Compound	Space group	Method	E_form [eV per atom]
SrMnFe₄O₈	P3̄1m	r2SCAN+U	-1.9
Li3MnO4	Pmn21	r2SCAN+U	-2.0